Simulation summary

According to DFT-PBEsol, a neutral Ge vacancy (V<sub>Ge</sub>) in rhombohedral Mg<sub>2</sub>GeSiO<sub>6</sub> [R3] (supercell size: 40 atoms) has a total magnetic moment per cell of 4 Bohr magnetons and a largest on-site spin moment of 0.340 Bohr magnetons.
According to PBE+D3(BJ), a (11-20)-oriented rhombohedral GaAlNP surface [R3m] (3.5-Å-thick slab) has a calculated E<sub>gap</sub> of 2.51 eV.